1. Al (space group Fm3̄m), interstitial N paired with Mo substituting for Al, 108-site supercell: PBEsol on rescaled r²SCAN geometries (remark: not checked against measurements; the interaction reaches far, so further shells and periodic images may matter; may not be converged with the k-mesh; only an order of magnitude, with no vibrational entropy) log10 of the equilibrium association constant K = [XY]/([X][Y]) in dilute solution at 100 °C (pair and free-solute concentrations per host atom) 2.5, log10 of the equilibrium association constant K = [XY]/([X][Y]) in dilute solution at 400 °C (pair and free-solute concentrations per host atom) 1.9
2. Σ7(321)[1̄11] symmetric tilt GB of CsCl-type NiAl with Co replacing Al, 1.09 solute atoms per nm²: PBEsol + Landauer transport (remark: the same calculation in r2SCAN missed its lab check on pure metals' clean boundaries; what a magnetic solute adds depends strongly on the functional; may not be converged) spin-up channel area-specific resistance 1.40 fΩ m², specific resistance, ↓ spin channel only 1.70 fΩ m²
3. gallium zinc oxide (amorphous, 5 Ga per 1 Zn), O atom (bonded to 2 Ga and 1 Zn; 3.47 Å from the defect) at interstitial H (charge +1; as a hydroxyl; nearest metals Ga at 2.4 Å, Ga at 2.4 Å, Ga at 2.6 Å, Zn at 2.7 Å and Zn at 3.1 Å): HSE06 on r²SCAN geometries (remark: such values missed their lab check; a learned potential made the glass) ¹⁷O QCC (C_Q) 5.36 MHz
4. ZrHfO₄ (space group Pc), nearest-neighbor La_Hf–N_O pair, an ordered alloy, in its lowest form at each charge: DD-r²SCAN (remark: not checked against measurements) lowest eigenvalue of the elastic dipole tensor in charge state 0 (positive for lattice expansion) 14.2 eV, median of the three elastic dipole tensor eigenvalues for the defect with charge 0 (positive when the crystal tends to expand) 17.0 eV, elastic dipole tensor, max. principal value (q = 0, > 0 for expansion) 30.1 eV